{"formula": "orthorhombic Ta1 Te1", "sg": "Pnma", "case": "ISPIN = 1", "xc": "r2SCAN+rVV10", "formation enthalpy [eV atom⁻¹]": -0.12}
{"formula": "Mn2FeB2", "sg": "Pmmn", "xc": "DFT (r2SCAN)", "formation enthalpy [eV atom⁻¹]": -0.34}
{"formula": "ScCuSn", "sg": "P63mc", "xc": "r2SCAN+rVV10", "formation enthalpy [eV atom⁻¹]": -0.61}
{"formula": "tetragonal Be2 Cu1 Ni3 Zn1", "sg": "I4mm", "xc": "DFT (r2SCAN)", "formation enthalpy [eV atom⁻¹]": -0.31}
{"formula": "rhombohedral Co11 Sc4 Ta2 W2", "sg": "R-3m", "xc": "DFT (r2SCAN)", "formation enthalpy [eV atom⁻¹]": -0.18}
{"formula": "A15 W3Si", "sg": "Pm-3n", "xc": "DFT (r2SCAN)", "formation enthalpy [eV atom⁻¹]": -0.05}
{"formula": "Ta2N3F", "sg": "P21", "xc": "DFT (r2SCAN)", "formation enthalpy [eV atom⁻¹]": -1.67}
{"formula": "hexagonal Al1 B8 C2 Sc3 Ta2 Ti2", "sg": "P-6m2", "xc": "r2SCAN+rVV10", "formation enthalpy [eV atom⁻¹]": -0.91}
{"formula": "tetragonal Be1 Ir2 Mg2", "sg": "P4/mbm", "xc": "DFT (r2SCAN)", "formation enthalpy [eV atom⁻¹]": -0.41}
{"formula": "orthorhombic Be2 Co1 Ni2 Sc1", "sg": "Cmmm", "xc": "DFT (r2SCAN)", "formation enthalpy [eV atom⁻¹]": -0.35}
{"formula": "orthorhombic K2 La2 O6 Zr1", "sg": "Cmcm", "xc": "DFT (r2SCAN)", "formation enthalpy [eV atom⁻¹]": -3.08}
{"formula": "monoclinic C2 N1 Y6", "sg": "C2/m", "xc": "r2SCAN+rVV10", "formation enthalpy [eV atom⁻¹]": -0.72}
{"formula": "ZrTa3Re4", "sg": "P4/mmm", "xc": "DFT (r2SCAN)", "formation enthalpy [eV atom⁻¹]": -0.44}
{"formula": "tetragonal Co1 Ti2 W1", "sg": "P4/mmm", "xc": "DFT (r2SCAN)", "formation enthalpy [eV atom⁻¹]": -0.15}
{"formula": "tetragonal Nb1 W9", "sg": "P4/mmm", "xc": "DFT (r2SCAN)", "formation enthalpy [eV atom⁻¹]": -0.02}
{"formula": "TlSrInO4", "sg": "P21/m", "xc": "DFT (r2SCAN)", "formation enthalpy [eV atom⁻¹]": -1.86}
{"formula": "monoclinic H2 Hf1 O3", "sg": "P2₁/c", "xc": "DFT (r2SCAN)", "formation enthalpy [eV atom⁻¹]": -2.38}
{"formula": "monoclinic O12 Ta3 Tl1 Y2", "sg": "P2/c", "xc": "DFT (r2SCAN)", "formation enthalpy [eV atom⁻¹]": -3.08}
{"formula": "Hf2NiRu", "sg": "Fm-3m", "xc": "DFT (r2SCAN)", "formation enthalpy [eV atom⁻¹]": -0.57}
{"formula": "Ta2FeCoSb2", "sg": "P-4m2", "xc": "DFT (r2SCAN)", "formation enthalpy [eV atom⁻¹]": -0.13}
{"formula": "monoclinic O10 Zr9", "sg": "Cm", "xc": "DFT (r2SCAN)", "formation enthalpy [eV atom⁻¹]": -3.00}
{"formula": "cubic Al2 O1 Sc6", "sg": "Fm-3m", "xc": "BEEF-vdW", "formation enthalpy [eV atom⁻¹]": -0.90}
{"formula": "hexagonal N1 Nb1", "sg": "P-6m2", "xc": "DFT (r2SCAN)", "formation enthalpy [eV atom⁻¹]": -1.33, "measured": "N1 Nb1 (phase not stated): formation enthalpy = -56.2 kcal/mol (298 K)"}
{"formula": "cubic B1 W1", "sg": "Fm-3m", "xc": "DFT (r2SCAN)", "formation enthalpy [eV atom⁻¹]": -0.13, "measured": "B1 W1 (tetragonal, I41/amd): formation enthalpy = -66.1 kJ/mol (298 K)"}
{"formula": "trigonal Cu2 Mg11 S12", "sg": "P-3m1", "xc": "DFT (r2SCAN)", "formation enthalpy [eV atom⁻¹]": -1.46}
{"formula": "orthorhombic In1 Pd1 Sn1", "sg": "Fmmm", "xc": "DFT (r2SCAN)", "formation enthalpy [eV atom⁻¹]": -0.37}
{"formula": "trigonal Al1 Be1 Cu1 S7 Si2", "sg": "P3₁", "xc": "DFT (r2SCAN)", "formation enthalpy [eV atom⁻¹]": -0.81}
{"formula": "tetragonal Co1 Si2 V5", "sg": "P-4m2", "xc": "DFT (r2SCAN)", "formation enthalpy [eV atom⁻¹]": -0.49}
{"formula": "hexagonal K1 La1 O2", "sg": "P6₃/mmc", "xc": "DFT (r2SCAN)", "formation enthalpy [eV atom⁻¹]": -2.86}
{"formula": "tetragonal Hf1 O4 Pb1", "sg": "I4₁/a", "xc": "DFT (r2SCAN)", "formation enthalpy [eV atom⁻¹]": -2.33}
{"formula": "tetragonal As4 Ge2 Si1", "sg": "I-4", "xc": "DFT (r2SCAN)", "formation enthalpy [eV atom⁻¹]": -0.02}
{"formula": "hexagonal C4 Nb10 P7 Sn1 Ta2", "sg": "P-6m2", "xc": "DFT (r2SCAN)", "formation enthalpy [eV atom⁻¹]": -0.91}